DFT results

Sr2RhN (strontium rhodium nitride) (P4/mmm) by r2SCAN+rVV10 => main component Vzz of the EFG tensor at Sr -14.4 ×10²¹ V/m², EFG asymmetry parameter η at the Sr site 0.53, magnitude of CQ(Sr) 106 MHz, highest zero-field quadrupole resonance frequency of the Sr nuclei 17.3 MHz, main component Vzz of the EFG tensor at Rh -17.7 ×10²¹ V/m², EFG asymmetry parameter η at the Rh site 0.00
Ni2(SO4)3 (R-3) by r2SCAN+U shifted to the HSE06 gap => long-wavelength index of refraction 3.20, electronic part of the relative permittivity (εel) 10.2, RI at 589 nm 0.22, static electronic birefringence 0.013, 589 nm birefringence 0.074, energy at which direct absorption first reaches 1 per micrometre 1.03 eV
C2H2KN9 (P21/c) by r2SCAN+rVV10 => energy above the convex hull 220 meV atom⁻¹, cohesive energy Ec 4.58 eV atom⁻¹, ρ_calc 1.97 g/cm^3
La2CuIn8 intermetallic (P4/mmm) by r2SCAN => main component Vzz of the EFG tensor at La 0.84 ×10²¹ V/m², EFG asymmetry parameter η at the La site 0.00, magnitude of CQ(La) 4.19 MHz, highest zero-field quadrupole resonance frequency of the La nuclei 0.898 MHz, main component Vzz of the EFG tensor at Cu -0.54 ×10²¹ V/m², EFG asymmetry parameter η at the Cu site 0.00
CePaN2Se (I4mm) by r2SCAN => magnetization 0.12 T, spin polarization at the Fermi level 95 %
γ-FeSi2 by r2SCAN => formation energy from the elements -0.1 eV atom⁻¹; vs experiment: FeSi2 (Cmce): formation enthalpy -18.6 kcal/mol (298 K)
TlCm3O6 (Cmc21) by r2SCAN => conduction-band effective mass 0.45 mₑ
MgInBi intermetallic (F-43m) by r2SCAN+rVV10 => average Bader volume of Mg 7.6 Å3, average Bader volume of In 33.4 Å3, average Bader volume of Bi 45.6 Å3
CsLaTeBr2 (Cmcm) by r2SCAN+rVV10 => electron effective mass along a 0.29 mₑ, conduction-band effective mass along c 0.30 mₑ
Na15Pb4 intermetallic (I-43d) by r2SCAN => Re(ε) at 633 nm -3.7, absorptive part ε2 of the complex permittivity for 633 nm light 17
CsTl2AcBr6 (cesium thallium actinium bromide) (R3) by r2SCAN shifted to the HSE06 gap with spin–orbit coupling => energy at which direct absorption first reaches 1 per micrometre 4.22 eV, calculated absorption onset relative to the band gap 0.11 eV, energy at which direct absorption first reaches 10 per micrometre 4.32 eV, α_direct at λ = 589 nm 0.00 per μm, ideal solar cell efficiency for a 0.5 μm thick absorber with direct absorption only 0.0 %
HfNi2B2 (I4/mmm) by r2SCAN => density of states at the Fermi level 0.50 per eV per atom